Computed values

formula	space group	case	theory	remark	result	experimental value
Hg2As3Br	C2/c	-	DFT (LDA)	-	computed band gap 0.9 eV	-
rock-salt yttrium monophosphide	-	-	DFT (LDA)	-	bulk modulus B 96 GPa	-
ScCsSe<sub>2</sub>	C2/c, #15	-	DFT-r2SCAN	-	ΔH<sub>f</sub> -1.8 eV per atom	-
GaSc<sub>2</sub>N<sub>3</sub>	P3m1, #156	-	DFT-PBEsol	-	ΔH<sub>f</sub> -1.3 eV per atom	-
PbSrSO<sub>6</sub>	P312, #149	-	DFT-r2SCAN	-	ε<sub>s</sub> 15	-
Sr3CaSb8	Cm	-	vdW-DF-cx	-	volume per atom 31 Å³ per atom	-
Cd<sub>5</sub>SSe<sub>3</sub>Te	R3m, #160	+2.4% uniaxial strain along [11-20], other dimensions held	DFT-PBEsol	-	ΔE vs. the undeformed cell 3.746 meV atom⁻¹; uniaxial stress (+ tensile, − compressive) 1.734 GPa	-
Cu<sub>3</sub>La	R-3m, #166	-	DFT (LDA)	-	volume per atom 18 Å³ per atom	-
ZnCo	Pm-3m, #221	-	LAK	-	ΔH<sub>f</sub> 0.2 eV per atom	-
Ni<sub>3</sub>RuSi<sub>8</sub>	Pm-3m, #221	+1.6% biaxial strain in the (001) plane	MACE-MPA-0 (machine-learned potential)	-	ΔE vs. the undeformed cell 2.899 meV atom⁻¹; mean in-plane stress (negative in compression) 2.162 GPa	-
ZnLuPO	R-3m, #166	on the lattice of LaZnPO	DFT-PBEsol	-	computed minimum direct energy gap 0.648 eV	-
VBaO<sub>2</sub>H	P4/mmm, #123	-	DFT-r2SCAN	-	net spin moment 0.4 Bohr magnetons per atom	-
PtRuO<sub>4</sub>	Cmmm, #65	at 2 GPa	HSE12s+SOC	-	volume per atom 10 Å³ per atom	-
Cd4ZnSeTe4	I-4m2	-	vdW-DF3-opt1	doubtful: it includes the strain energy of another functional's geometry	ΔH<sub>f</sub> -0.4 eV per atom	-
Ba2Zn2PSbF2	P4mm	-	vdW-DF-cx	without LO-TO splitting	highest optical phonon frequency at Γ 295 1/cm	-
In<sub>3</sub>AlNP<sub>3</sub>	Cm, #8	-	DFT-r2SCAN	-	highest zone-center phonon frequency of the computed cell 660.8 1/cm; mixing energy relative to In<sub>4</sub>NP<sub>3</sub> and Al<sub>4</sub>NP<sub>3</sub> in the Cm structure -34.78 meV atom⁻¹	-
GeTe	Cmc21	-	r2SCAN+rVV10	doubtful: two programs disagree under rev-vdW-DF2	lattice parameter b 14.72 Å	-
10H-silicon carbide	P3m1, #156	+0.5% uniaxial strain along [0001]	DFT-PBEsol	-	computed band gap 1.9 eV	unstrained SiC (α (hexagonal), P63mc): band gap = 3.0 eV
AlGaAsSb	Pmc2<sub>1</sub>, #26	+1% biaxial strain in the (100) plane, other dimensions held	DFT-HSE06	without LO-TO splitting	highest optical phonon frequency at Γ 347 1/cm	-
Co<sub>3</sub>Fe<sub>2</sub>Mn	P4/mmm, #123	-2.4% biaxial strain in the (110) plane	DFT-HSE06	-	volume per atom 11 Å³ per atom	-
AlSc<sub>2</sub>Ga<sub>2</sub>N<sub>5</sub>	R3m, #160	at 9 GPa	DFT-HSE06	-	computed minimum direct energy gap 2.545 eV	-
LaAs<sub>2</sub>O<sub>4</sub>Br	P4/mmm, #123	-	DFT-r2SCAN	-	volume per atom 16 Å³ per atom	-
SnCdPb<sub>2</sub>Te<sub>4</sub>	R3m, #160	-	DFT-r2SCAN	-	minimum optical phonon frequency ω<sub>min</sub> at the Γ point (imaginary modes negative) 24.97 1/cm	-
SrH2GeO2BrCl	Cm	-	GW (G0W0 from PBEsol)	-	computed band gap 4.3 eV	-